Computed values

1. Hf3MoSi2 (space group P2/m): MS0 (remark: doubtful: the average over energy may be far from the value at the Fermi level itself, and can even change the other way) DOS near E$_F$ (about ±0.4 eV) 0.546 states/eV per atom
2. hexagonal HfZr$_3$Nb$_2$N$_6$ (space group P$\bar{6}$m2, #187): PBEsol DOS near E$_F$ (about ±0.4 eV) 0.348 states/eV per atom, Hill shear modulus 164.4 GPa, Young's modulus (Voigt–Reuss–Hill average) 414.6 GPa, C$_{11}$ 527.7 GPa, C$_{12}$ 169.0 GPa, C$_{13}$ 161.1 GPa
3. orthorhombic Ti$_2$Nb$_2$SeS (space group Imma, #74), +2.25% shear strain between [010] and [001]: HSE12s DOS near E$_F$ (about ±0.4 eV) 0.465 states/eV per atom
4. HfSc3Ga4Sb4 (space group I4mm): PBEsol DOS near E$_F$ (about ±0.4 eV) 0.439 states/eV per atom
5. tetragonal SrPdAs (space group I4$_1$md, #109): WC DOS near E$_F$ (about ±0.4 eV) 0.445 states/eV per atom
6. Ga5AlP4Bi2 (space group Pmm2): N12 DOS near E$_F$ (about ±0.4 eV) 0.066 states/eV per atom
7. Sr3Ca3Pt3AgAu2 (space group C2): optPBE-vdW DOS near E$_F$ (about ±0.4 eV) 0.401 states/eV per atom, ΔH$_{mix}$ relative to SrCaPtAu (Amm2) and SrCaPtAg (Amm2) -0.912 meV atom⁻¹
8. tetragonal V$_6$Mn$_4$CoPd (space group I4/mmm, #139): r2SCAN (remark: doubtful) DOS near E$_F$ (about ±0.4 eV) 0.754 states/eV per atom, spin polarization P close to the Fermi level 17.66 %, largest atomic spin magnetic moment 2.843 μ_B
9. rhombohedral Cu$_4$Ni$_2$Sn$_3$Sb$_3$ (space group R32, #155), +3% biaxial strain in the (11-20) plane: HISS DOS near E$_F$ (about ±0.4 eV) 0.313 states/eV per atom, ⟨σ$_∥$⟩ (tension positive) 3.422 GPa
10. tetragonal W$_3$ZrTi$_2$N$_6$ (space group P4/mmm, #123): v2-sregTM DOS near E$_F$ (about ±0.4 eV) 0.535 states/eV per atom
11. tetragonal Fe$_2$CuPt (space group P4/mmm, #123): r2SCAN DOS near E$_F$ (about ±0.4 eV) 0.515 states/eV per atom, spin polarization P close to the Fermi level -59.50 %, highest Gamma-point phonon wavenumber of the calculated cell 266.0 1/cm, largest atomic spin magnetic moment 3.109 μ_B
12. monoclinic Ta$_2$Nb$_2$V$_2$AsP$_5$ (space group Cm, #8): PBEsol DOS near E$_F$ (about ±0.4 eV) 0.315 states/eV per atom, ΔH$_{mix}$ relative to Ta$_2$Nb$_4$AsP$_5$ (Cm) and Ta$_2$V$_4$AsP$_5$ (Cm) 13.59 meV atom⁻¹
13. trigonal Ti$_2$W$_3$S$_4$Se$_6$ (space group P3m1, #156): PBEsol DOS near E$_F$ (about ±0.4 eV) 0.439 states/eV per atom
14. monoclinic FeNi$_5$ (space group P2/m, #10): HSE12 DOS near E$_F$ (about ±0.4 eV) 0.228 states/eV per atom, spin polarization P close to the Fermi level -15.96 %, largest atomic spin magnetic moment 3.618 μ_B
15. rhombohedral Y$_6$BiO$_{12}$ (space group R$\bar{3}$, #148): r2SCAN+SOC DOS near E$_F$ (about ±0.4 eV) 0.585 states/eV per atom
16. Sc3Ru2Ga (space group P4/mmm): r2SCAN DOS near E$_F$ (about ±0.4 eV) 0.444 states/eV per atom